Calculated properties

At the PET-OMat-S (machine-learned potential) level, hexagonal Pd2Ge (P-62m) (-2% biaxial strain in the (0001) plane) shows a minimum optical phonon frequency ω_min at the Γ point (imaginary modes negative) of 49.72 cm^-1.

According to MS2, La3Zn2Sn2 (Immm, orthorhombic) (remark: doubtful: it includes the strain energy of another functional's geometry) has a formation enthalpy of -0.7 eV atom⁻¹.